First-principles data

CH3C(O)2CHC(CH3)O* → acac* + O* on the Ir(111) surface, acac: acetylacetonate; RPBE//rev-vdW-DF2 (remark: not checked against measurements); reaction energy (each species adsorbed separately): -0.05 eV
amorphous Al2O3 with 7.2 OH/nm², thiophene adsorbed, surface cell area 1.11 nm², p = 10 Pa; transition-state theory on r²SCAN+rVV10 (remark: not checked against measurements; includes a surface proton's move; one patch of a glass that a learned potential made; the slab has a lower form); log10 of the equilibrium fractional coverage by the intact molecule, ignoring reactions (250 °C): -5.7
low-density a-InGaZnO4 (ρ = 4.75 g/cm³), O atom (bonded to 1 In, 1 Ga and 2 Zn; 3.05 Å from the defect) at an O vacancy (charge 0; the missing O was bonded to 1 In and 2 Ga; nearest metals In at 1.6 Å, Ga at 1.6 Å, Ga at 2.5 Å, Ga at 3.3 Å and Ga at 3.6 Å); DFT (r2SCAN) (remark: not checked against measurements; a learned potential made the glass; includes a lasting rearrangement of the glass; with the core hole its sign may differ); initial-state O 1s binding-energy shift (relative to its element's mean in the defect-free film): 0.02 eV; initial-state O 1s binding-energy shift (relative to the same atom without the defect): -0.51 eV
Σ35 (513)[11-2] symmetric tilt grain boundary in fcc Al; DFT (r2SCAN); shortest Al-Al distance: 2.63 Å
gaseous AlI⁻, doublet, anion of: aluminium monoiodide; ωB97X-D3(BJ); Al-I distance: 2.688 Å
monoclinic hafnium(IV) oxide [P21/c], La_Hf-H_i associate, charge +1, spin 1/2, about C1 symmetry, nucleus: Hf with 7 O at 2.02 to 2.28 Å, 3.91 Å from the atom with the most spin; PBEsol on HSE06 geometries; net spin on the atom (in its Voronoi cell): 0.006 electrons
amorphous TiO2 with 4.1 OH/nm², reaction HfCp(OMe)3 → Hf(C5H5)(OMe)2* + OMe* (HfCp(OMe)3 = (cyclopentadienyl)trimethoxohafnium), surface cell area 1.46 nm², p = 10 Pa; transition-state theory on rev-vdW-DF2//r²SCAN+rVV10 (remark: this method missed its lab check on sticking probabilities; one patch of a glass that a learned potential made; the product can fall back, so it assumes a further step that takes 1 s; the saddle may be that of another motion; with estimated vibrations); log10 of the net rate per site in s⁻¹, ignoring competing reactions (150 °C): -3.8; log10 of the net rate per site in s⁻¹, ignoring competing reactions (250 °C): -6.0; log10 of the net rate per site in s⁻¹, ignoring competing reactions (350 °C): -8.1; log10 of the net rate per site in s⁻¹, ignoring competing reactions (450 °C): -9.6
(Sc, Li) co-doped rutile TiO2 (2 Ti-site Sc and 2 interstitial Li in 8 f.u.), lowest-energy configuration in the search, zero-stress geometry, symmetry C2, a ≤ b along the parent rutile axes; r²SCAN+rVV10 (remark: this method missed its lab check; the cell is polar, so this may be a frozen ferroelectric's response; undoped rutile TiO2 comes out much too soft); soft-mode frequency along a: 193 cm-1; soft-mode frequency along b: 208 cm-1; soft-mode frequency along c: 87 cm-1; soft-mode share of the ionic permittivity along a: 0.28; soft-mode share of the ionic permittivity along b: 0.65; soft-mode share of the ionic permittivity along c: 0.21
wurtzite gallium mononitride, Al_Ga-N_i associate, charge +1, spin 1, about Cs symmetry, nucleus: Al with 4 N at 1.85 to 1.90 Å, part of the defect, 2.69 Å from the atom with the most spin; r²SCAN on HSE06 geometries; quadrupole coupling eQVzz/h of ²⁷Al: 12.9 MHz; net spin on the atom (in its Voronoi cell): 0.036 electrons
process e⁻ + HfCl3(OSiH3) → HfCl3⁻ + SiH3O (DEA, gas phase); r²SCAN-D4//ωB97X-D3(BJ) (remark: not checked against measurements); thermochemical threshold energy at 0 K: 4.82 eV
P42/nmc-phase HfO2 with 6.25% Al and 3.12% Ti cation substitution, compensated by vacancies on 1.56% of the O sites, 0 GPa, Hf29Al2TiO63 quasirandom supercell, single configuration; DFT (LDA) (remark: the same calculation in r2SCAN+rVV10 missed its lab check; the tetragonal cell is distorted, and is tetragonal only on average); mean static permittivity (at fixed strain): 26.4; lowest principal static permittivity (at fixed strain): 19.8; middle principal static permittivity (at fixed strain): 28.6; highest principal static permittivity (at fixed strain): 30.8
ZnO (P63mc) with Hf on 6.25% of the Zn sites (2.6×10²¹ cm⁻³), periodic array of neutral dopants, at the undoped r2SCAN lattice, no spin-orbit coupling; TASK on r²SCAN geometries (remark: not checked against measurements); Fermi level above the conduction band edge (undoped host with as many electrons in rigid bands): 2.375 eV; density of states at the Fermi level (undoped host with as many electrons in rigid bands): 4.8e+21 per eV per cm³
zinc-blende SiGe, point defect B_i, an ordered alloy, charge -1, Cs symmetry, local vibrational mode: the 4th highest of 5 found about its light atoms, in a phonon gap; DFT (r2SCAN) (remark: the defect has a further local mode, which wasn't calculated; may depend on the cell's size and k-points); share of the mode's kinetic energy (on a Si 2.03 Å from the defect's B, the higher in share of 2 such): 0.21; share of the mode's kinetic energy (on a Si 2.03 Å from the defect's B, the lower in share of 2 such): 0.20; share of the mode's kinetic energy (on the defect's B): 0.12; share of the mode's kinetic energy (on a nearby Ge, the higher in share of 2 such): 0.08; share of the mode's kinetic energy (on a nearby Ge, the lower in share of 2 such): 0.08; share of the mode's kinetic energy (on a Si 2.06 Å from the defect's B): 0.04
Si(111) covered with adsorbed hydrogen, reaction SiHCl(g) + H* → SiH2Cl* (insertion in a surface bond) at a surface Si atom, lateral cell size 1.15 nm²; HSE06-D3(BJ)//r²SCAN+rVV10 (remark: not checked against measurements); adsorption energy before reaction (negative if bound): -0.86 eV; reaction energy (from the separated reactants to the product): -2.65 eV
Ge_Ir in IrSi(011) (Si-terminated, site depth 0.6 Å), lattice parameters b < a < c, Ge moves off the lattice site on relaxation; rev-vdW-DF2 (remark: metastable, as the impurity lies lower away from the site); height of Ge above the clean surface's top atoms: 0.70 Å; displacement of Ge from the lattice site: 1.41 Å; distance from Ge to the nearest Ir: 2.45 Å; distance from Ge to the nearest Si: 2.62 Å; Bader charge of Ge: 0.35 e; largest displacement of a host atom: 0.31 Å
an N dangling bond (backed by two Si) near the interface of Si3N4 on Si(001), 1.6 Å into the amorphous Si3N4 from interface 2, total charge 0, reaction: N-H → bare N + H in a nearby bond; HISS (remark: one path at one site in one model; the atom ends bonded to another, not bare; not checked against measurements); reverse barrier: 1.24 eV; reaction energy (final less initial state): 2.27 eV